Simulation summary

- otherwise H-terminated 4H-SiC(0001), reaction NH3(g) → NH2* + H* (dissociative adsorption) at two neighbouring top atoms (bare Si and bare Si), cell cross-section 0.98 nm² parallel to the surface: RPBE//r²SCAN+rVV10 (remark: r2SCAN+rVV10 missed its lab check on barriers; a spin crossing wasn't calculated) energy barrier measured from the adsorbed state 0.10 eV, reverse barrier 1.87 eV
- Si(111):H with one H per top Si, etch step H2O2(g) → H2O (near the surface, with no covalent bond to it) + O (on its neighbour Si and the site's own Si), with the surface's Si-Si (the named bond) parted (the first reaction of H2O2 near the Si-Si back bond of (*Si)3SiF), simulation cell with a 1.15 nm² cross-section parallel to the surface: r²SCAN+rVV10 (remark: this method missed its lab check on barriers; another bond may react more easily) energy barrier from the adsorbed state 0.70 eV, energy of the transition state relative to the isolated reactants 0.41 eV, reverse barrier 5.33 eV, overall activation energy, taken as the largest climb from any state to a later one 0.70 eV
- H/Si(001)-(2×1), H-covered everywhere but the reaction site, reaction C2H2(g) → C2H2* (addition to dangling bonds; one C atom bonds to each site) at the two atoms of one dimer (bare Ge and bare Ge), cell cross-section 2.36 nm² parallel to the surface: ωB97M-V//r²SCAN+rVV10 (remark: r2SCAN+rVV10 missed its lab check on barriers) energy barrier measured from the adsorbed state 0.49 eV, apparent activation energy (TS relative to the separated reactants) -0.09 eV, reverse barrier 2.06 eV
- β-Si3N4(0001) with 6.0 OH and 6.0 NH per nm², reaction O-H* + MoO2(acac)2 → O-MoO2(acac)* + Hacac (MoO2(acac)2 = bis(acetylacetonato)dioxomolybdenum), 1.50 nm² cell: HSE06-D3(BJ)//r²SCAN+rVV10 (remark: r2SCAN+rVV10 missed its lab check on barriers; the slab has a lower form) reaction barrier from the adsorbed state 0.75 eV, apparent barrier (transition state vs. separated reactants) -0.72 eV
- pristine Mo(110), reaction RuO4 → Ru* + O* + O* + O* + O*, cell footprint 1.12 nm²: rev-vdW-DF2//r²SCAN+rVV10 (remark: r2SCAN+rVV10 missed its lab check on barriers) reaction barrier from the adsorbed state 2.64 eV, apparent barrier (transition state vs. separated reactants) -5.47 eV
- a-HfO2 with a surface OH coverage of 6.7 per nm², reaction C2H5* → C2H4 + H* at a full inhibitor layer of iodoethane (bound by EtI → C2H5* + I*; 1.7 per nm²), cell footprint 1.19 nm²: r²SCAN+rVV10 (remark: this method missed its lab check on layers' densities and losses; one patch of a glass that a learned potential made) energy barrier to reaction 2.03 eV, reaction energy to the adsorbed products 1.09 eV, reaction energy to the separated products 1.58 eV, reaction energy for desorption of the gaseous product 0.50 eV
- (101) surface of α-cristobalite SiO2 bearing 2.4 trimethylsiloxy and 2.4 OH groups per nm², etch step (*O)Si(CH3)3 + HF(g) → *OH + SiF(CH3)3(g) (HF breaking the last Si-O back bond), simulation cell with a 1.63 nm² cross-section parallel to the surface: r²SCAN+rVV10 (remark: this method missed its lab check on barriers) energy barrier from the adsorbed state 1.32 eV, energy of the transition state relative to the isolated reactants 0.70 eV, reverse activation barrier relative to the adsorbed products 1.63 eV
- clean wurtzite ZnO(10-10) surface, ligand transfer O* + SF4 → O-SF3* + F*, which hands F to a top Zn atom (originally bonded to 3 O), simulation cell with a 1.34 nm² cross-section parallel to the surface: RPBE//r²SCAN+rVV10 (remark: not checked against measurements) energy barrier from the adsorbed state 0.04 eV, energy of the transition state relative to the isolated reactants -0.42 eV, reverse barrier 0.05 eV, overall activation energy, taken as the largest climb from any state to a later one 0.04 eV
- Ir(111) with 3.9 Cl per nm² on its terrace, etch step *IrCl2 + *Cl → IrCl3(g) (the Ir is an adatom, and takes Cl from the terrace), 1.02 nm² cell: RPBE//r²SCAN+rVV10 (remark: not checked against measurements) kinetic barrier 0.63 eV, reverse activation barrier relative to the adsorbed products 0.84 eV
- Cl/Si(001)-(2×1) with one subsurface P atom under the active site, reaction SiCl2(g) + Cl* → SiCl3* (insertion in a surface bond) at a surface Si atom, cell cross-section 2.36 nm² parallel to the surface: rev-vdW-DF2//r²SCAN+rVV10 (remark: not checked against measurements) ΔE‡ (from the start of the path) 0.20 eV, apparent activation energy (TS relative to the separated reactants) -0.06 eV, reverse barrier 1.12 eV, overall reaction barrier, maximum energy rise from any state to a subsequent state 0.25 eV
- pristine Ru(0001), reaction CoCp(CO)2 → C7H4CoO2* + H* (by C-H scission; CoCp(CO)2 = dicarbonyl(cyclopentadienyl)cobalt), cell footprint 1.01 nm²: rev-vdW-DF2//r²SCAN+rVV10 (remark: r2SCAN+rVV10 missed its lab check on barriers; a lower path may exist) reaction barrier from the adsorbed state 0.62 eV, apparent barrier (transition state vs. separated reactants) -2.72 eV
- unpassivated MgO(100) surface, etch step *OH + *OH → *O + H2O(g) (H2O forming from OH and a neighbouring OH; once the site has reacted with 2 HF), computational cell spanning 1.41 nm² in the surface plane: r²SCAN+rVV10 (remark: not checked against measurements; a higher saddle may lie on the way; the initial surface may have a lower form; the saddle covers only a later part of the step) E_act 0.44 eV